Calculated properties

[DFT (PBEsol)] TaNb2Au6 (space group R-3m): heat of formation = -0.18 eV per atom
[r2SCAN+SOC] Ba4Se2BrCl3 (space group Cm): heat of formation = -2.65 eV per atom
[hybrid DFT (HSE06)] AlGa2YAs4 (space group I-42m): heat of formation = -0.59 eV per atom
[rev-vdW-DF2] Ni2AgMo (space group I4/mmm): heat of formation = 0.26 eV per atom